DFT results

H-transfer step from adsorbed CH$_3$NH to the Ru(0001) surface, CH$_3$NH* → CH$_3$N* + H*
functional: harmonic transition-state theory on rev-vdW-DF2
remark: this method missed its lab check on barriers
log10 k$_f$(200 °C) in s⁻¹: 7.9
log10 k$_f$(300 °C) in s⁻¹: 8.9
log10 k$_f$(400 °C) in s⁻¹: 9.5
log10 of the reverse reaction rate per site in s⁻¹ at unit coverages and 300 °C: 0.2

reaction RhCp(CO)2* → Rh(cyclo[CCHCHCHCH])(CO)2* + H* on Rh(111) precovered with 5.1 O per nm², 1.57 nm² cell
functional: harmonic transition-state theory on r2SCAN+rVV10//rev-vdW-DF2
remark: the same calculation in rev-vdW-DF2 missed its lab check on clean surfaces' barriers; the slab's lower magnetic state isn't used; may be too fast, as any rise to the separated fragments isn't counted
log10 k$_f$(200 °C) in s⁻¹: 1.6
log10 k$_f$(300 °C) in s⁻¹: 3.5
log10 k$_f$(400 °C) in s⁻¹: 4.9
common logarithm of the reaction probability per surface collision from the gas phase at 300 °C, layer blocking not included: 0.0

dissociation of adsorbed SiH$_2$I$_2$ into adsorbed SiHI$_2$ and adsorbed H on the Si-terminated (021) surface of C49-TiSi$_2$ (indexed with a < c < b)
functional: harmonic transition-state theory on RPBE//rev-vdW-DF2
remark: it probably has a faster way to split; the saddle is mainly another motion than the bond's breaking; further bonds break past the saddle; the reactant is unbound in this method, so this means little
log10 k$_f$(200 °C) in s⁻¹: 8.4
log10 k$_f$(300 °C) in s⁻¹: 9.0
log10 k$_f$(400 °C) in s⁻¹: 9.5

the reaction cyclo[CCH2CHCHCHCH2CH2CH]* → cyclo[CCHCH2CH2CHCHCHCH]* + H* on Si-terminated IrSi(011) (axes b < a < c)
functional: harmonic transition-state theory on RPBE//rev-vdW-DF2
log10 k$_f$(200 °C) in s⁻¹: 9.1
log10 k$_f$(300 °C) in s⁻¹: 9.8
log10 k$_f$(400 °C) in s⁻¹: 10.3
log10 of the reverse reaction rate per site in s⁻¹ at unit coverages and 300 °C: 12.2

Al(C$_2$H$_5$)$_3$F(a) → Al(C$_2$H$_5$)$_2$F(a) + C$_2$H$_5$(a) at the Al-terminated Al$_3$Ta(110) surface
functional: harmonic transition-state theory on RPBE//rev-vdW-DF2
log10 k$_f$(200 °C) in s⁻¹: 7.6
log10 k$_f$(300 °C) in s⁻¹: 8.6
log10 k$_f$(400 °C) in s⁻¹: 9.3
log10 of the reverse reaction rate per site in s⁻¹ at unit coverages and 300 °C: 6.8

the reaction cyclo[CH2CH2CH2CH2CH2]* → cyclo[CH2CH2CH2CH2CH]* + H* on Co/Si-terminated CoSi(100)
functional: harmonic transition-state theory on optB88-vdW//rev-vdW-DF2
remark: the same calculation in rev-vdW-DF2 missed its lab check on barriers
log10 k$_f$(200 °C) in s⁻¹: 4.8
log10 k$_f$(300 °C) in s⁻¹: 6.0
log10 k$_f$(400 °C) in s⁻¹: 7.0
log10 of the reverse reaction rate per site in s⁻¹ at unit coverages and 300 °C: 8.1
log10 of the reaction probability per incident gas molecule at 300 °C: -4.0

the reaction CH2CHCH* → CH2CHC* + H* on Ir(111)
functional: harmonic transition-state theory on RPBE//rev-vdW-DF2
log10 k$_f$(200 °C) in s⁻¹: 10.4
log10 k$_f$(300 °C) in s⁻¹: 10.9
log10 k$_f$(400 °C) in s⁻¹: 11.2
log10 of the reverse reaction rate per site in s⁻¹ at unit coverages and 300 °C: 8.5

H-transfer step from adsorbed CH$_3$CH$_2$CH$_2$CH$_2$ to the Mo(110) surface, CH$_3$CH$_2$CH$_2$CH$_2$* → CH$_3$CH$_2$CHCH$_2$* + H*
functional: harmonic transition-state theory on optB88-vdW//rev-vdW-DF2
remark: the same calculation in rev-vdW-DF2 missed its lab check on barriers
log10 k$_f$(200 °C) in s⁻¹: 11.2
log10 k$_f$(300 °C) in s⁻¹: 11.5
log10 k$_f$(400 °C) in s⁻¹: 11.8
log10 of the reverse reaction rate per site in s⁻¹ at unit coverages and 300 °C: 6.4